Computed values

V8SeS3 in I4mm by rVV10 -> volume per atom 15.3 Å^3/atom
wurtzite-derived ZnSiN2, -1% biaxial strain in the (001) plane by r²SCAN+D3(BJ) -> volume per atom 10.0 Å^3/atom
MoRu2 in I4/mmm by PET-OMat-S (machine-learned potential) -> volume per atom 14.5 Å^3/atom
Ru3Mo3Al2 in R32 by mBEEF -> volume per atom 14.3 Å^3/atom
Ag2SiS2Te in Imm2 by PBEsol -> volume per atom 23.5 Å^3/atom
HfSbBi in P4/nmm by r2SCAN -> volume per atom 26.0 Å^3/atom
Mg2Pd3Sb in P-3m1, -2.4% biaxial strain in the (0001) plane by PBEsol -> volume per atom 15.9 Å^3/atom
Y2Ag3Pt3P2 in Fmm2 by AM05 -> volume per atom 17.9 Å^3/atom